DFT results

amorphous SiO2 with 4.1 OH per nm², Si atom (in C2H8NOSi; bonded to H, O and N, and to O of the surface) of the adsorbed product of the step O-SiH(NMe2)2* + H2O → O-SiH(NMe2)(OH)* + HNMe2 (earlier: SiH(NMe2)3 binds at O-H and loses NMe2 as HNMe2), coverage 0.69 per nm² by HSE06 ΔSCF on r²SCAN+rVV10 geometries (remark: its lab check passed, but had no case like this; one small patch, and a learned potential made the glass; the surface is metastable, as it has a lower form; the product may have lower forms) => binding energy Eb of the silicon 2p3/2 level with respect to the vacuum level of the surface without adsorbates (calibrated to one measured line) 107.57 eV, Si 2p3/2 binding energy shift relative to the substrate peak -1.35 eV
pristine NiSi(010) in the Pnma setting with b as the smallest lattice parameter, Si atom (in F3Si; bonded to 3 F, and to Si of the surface) of reacted SiF4 (split into F3Si (on Si) and F (on Si)), coverage = 0.89/nm2 by r²SCAN ΔSCF on r²SCAN+rVV10 geometries (remark: its lab check passed, but had no case like this; the thin slab distorts; the surface is metastable, as it has a lower form; other products may be lower) => Si 2p3/2 core-level binding energy (CLBE, Fermi-level reference, aligned to one measured peak) 102.29 eV, Si 2p3/2 binding energy shift relative to the substrate peak 2.73 eV, Si 2p3/2 initial-state shift vs. the substrate line 0.97 eV, core-hole screening contribution to the Si 2p3/2 BE shift relative to the substrate signal 1.76 eV
adsorbate-free Si(100) with buckled Si-Si dimers in a p(2×2) arrangement, surface Si atom (bonded to 3 Si, and to F of the adsorbate; 0.3 Å below the adsorbate-free surface's top heavy atom) beside reacted SiMe3F (split into C3H9Si (on Si) and F (on Si)), coverage = 0.85/nm2 by PBEsol ΔSCF on r²SCAN+rVV10 geometries (remark: its lab check passed, but had no case like this; other products may be lower) => binding energy Eb of the silicon 2p3/2 level with respect to the vacuum level of the surface without adsorbates (calibrated to one measured line) 105.27 eV, Si 2p3/2 binding energy shift relative to the substrate peak 0.93 eV
Si-terminated bare CoSi2(111) surface (outermost trilayer Si-Co-Si), surface Si atom (bonded to 3 Co and Si, and to N of the adsorbate; 0.3 Å above the adsorbate-free surface's top heavy atom; one of 2 alike) beside reacted Ta(NMe2)5 (split into C8H24N4Ta (on Co and Si) and C2H6N (on Si)), coverage = 0.91/nm2 by RPBE ΔSCF on r²SCAN+rVV10 geometries (remark: its lab check passed, but had no case like this; other products may be lower) => Si 2p3/2 core-level binding energy (CLBE, Fermi-level reference, aligned to one measured peak) 99.55 eV, Si 2p3/2 binding energy shift relative to the substrate peak 0.05 eV